First-principles data

Calculations on Cl at the S position (site 4 of 4) in RbIn5S8 (C2/m, No. 12) (1 out of 16) with DFT-PBEsol yield a substitution energy E_sub of -0.14 eV.
With DFT-r2SCAN, we obtain for Se at the Cl position (site 1 of 3) in ordered RuCl2.5Br0.5 (Amm2, No. 38) (1 out of 20) (remark: doubtful: it includes the strain energy of another functional's geometry) a substitution energy E_sub of 0.92 eV.
Calculations on Bi at the Zr position in a sheet of HfZrSnSe6 (1 out of 4) with DFT-r2SCAN yield a substitution energy E_sub of 4.28 eV.
With DFT-HSE06, we obtain for Bi at the Sc position (next to 3 Ge, 10 Sc and 2 Te) in Sc10Ge3Te3 (P-62m, No. 189) (1 out of 20) a substitution energy E_sub of 1.99 eV.
With rMS-RPBEl, we obtain for Mn at the Sn position in SnSb2Te4 (R-3m, No. 166) (1 out of 4) (remark: doubtful: it includes the strain energy of another functional's geometry) a substitution energy E_sub of -0.03 eV.
Calculations on Si at the As position in ScPd5As (P4/mmm, No. 123) (1 out of 4) with DFT-HSE06 yield a substitution energy E_sub of -0.78 eV.
Calculations on C substituting for N in RhCo3N (Pm-3m) (1 in 8) with PET-OMat-S (machine-learned potential) yield a substitution energy E_sub of 0.80 eV.
Calculations on Cl at the Te position (site 3 of 3) in m-GaTe (1 out of 18) with rVV10 (remark: doubtful) yield a substitution energy E_sub of -0.20 eV.
With DFT-HSE06, we obtain for Sn at the Ge position in Cu2ZnGeTe4 (I-42m, No. 121) (1 out of 4) a substitution energy E_sub of -0.32 eV.
With r²SCAN+D3(BJ)-ATM, we obtain for Zr substituting for La in Na2LaBiTe4 (P2/m) (1 in 4) a substitution energy E_sub of 2.48 eV.
With r²SCAN+rVV10, we obtain for Mn at the Ge position in Cu2GeS3 (Imm2, No. 44) (1 out of 5) (remark: doubtful: it includes the strain energy of another functional's geometry) a substitution energy E_sub of -1.27 eV.
With DFT-r2SCAN, we obtain for Ag substituting for Mg (site 2 of 3) in MgZnO2 (P3m1) (1 in 9) a substitution energy E_sub of 6.84 eV.
Calculations on Ge at the P position in AgCuPS4 (I-4, No. 82) (1 out of 5) with DFT-PBEsol yield a substitution energy E_sub of 0.63 eV.
Calculations on Na at the Si position (6-fold site) in Pt2Si3 (P63/mmc, No. 194) (1 out of 18) with DFT-r2SCAN yield a substitution energy E_sub of -0.06 eV.
With DFT-HSE06, we obtain for Ge at the Si position in Zr5Si3N (P63/mcm, No. 193) (1 out of 12) a substitution energy E_sub of 0.00 eV.
With PET-OMAD-S (machine-learned potential), we obtain for Nb at the vanadium position (site 3 of 3) in V10Si6C (P-31m, No. 162) (1 out of 20) a substitution energy E_sub of -0.18 eV.
With DFT-PBEsol, we obtain for Zn at the Ni position (next to 1 Cr and 11 Ni) in CrNi8 (I4/mmm, No. 139) (1 out of 24) a substitution energy E_sub of -0.36 eV.
Calculations on W at the vanadium position in A15 V3Co (1 out of 24) with GAM (remark: doubtful: it includes the strain energy of another functional's geometry) yield a substitution energy E_sub of 0.51 eV.
With PET-OMAD-S (machine-learned potential), we obtain for Si at the Pt position in L12 TiPt3 (1 out of 24) a substitution energy E_sub of 0.68 eV.
Calculations on Au substituting for Zn in chalcopyrite ZnSnAs2 (I-42d) (1 in 8) with mBEEF (remark: doubtful: it includes the strain energy of another functional's geometry) yield a substitution energy E_sub of 0.84 eV.
Calculations on Sc substituting for Zr in PbZrO3 (Imma) (1 in 6) with GAM (remark: doubtful: it includes the strain energy of another functional's geometry) yield a substitution energy E_sub of 1.91 eV.
Calculations on Sb at the Bi position (3-fold site) in LuBiO3 (Cc, No. 9) (1 out of 8) with DFT-HSE06 (remark: doubtful: it includes the strain energy of another functional's geometry) yield a substitution energy E_sub of -0.36 eV.
With r²SCAN+D3(BJ), we obtain for Cl substituting for S (site 1 of 3) in HfSnS3Se (P-1) (1 in 12) a substitution energy E_sub of -0.07 eV.
Calculations on Si substituting for As in YFe4As2 (P42/mnm) (1 in 8) with PET-OMat-S (machine-learned potential) yield a substitution energy E_sub of -0.11 eV.
With DFT-r2SCAN, we obtain for Cu at the Cd position in Ag2CdSiSe4 (I-42m, No. 121) (1 out of 4) a substitution energy E_sub of 1.37 eV.
With DFT-HSE06, we obtain for Cu at the Ti position in TiS (P-6m2, No. 187) (1 out of 18) (remark: doubtful: it includes the strain energy of another functional's geometry) a substitution energy E_sub of 3.81 eV.
With optB88-vdW, we obtain for Ti at the In position (6-fold site) in brownmillerite-type Sr2In2O5 (1 out of 8) (remark: doubtful: it includes the strain energy of another functional's geometry) a substitution energy E_sub of -4.65 eV.
Calculations on Zn at the Al position in LaNiAl (P21/c, No. 14) (1 out of 8) with DFT-r2SCAN yield a substitution energy E_sub of 0.59 eV.
With r²SCAN+rVV10, we obtain for Ta substituting for Cu in delafossite ScCuO2 (R-3m) (1 in 7) a substitution energy E_sub of 1.12 eV.
Calculations on Ag at the Zn position in Y2ZnAl (Fm-3m, No. 225) (1 out of 8) with PET-OMat-S (machine-learned potential) yield a substitution energy E_sub of 0.16 eV.
With PET-OMat-S (machine-learned potential), we obtain for Pd substituting for Si in CoNiSi (Pnma) (1 in 8) a substitution energy E_sub of 2.69 eV.
Calculations on F at the O position (next to 2 Fe and 2 Ti) in FeTi2O5 (P-1, No. 2) (1 out of 20) with DFT-r2SCAN yield a substitution energy E_sub of -0.10 eV.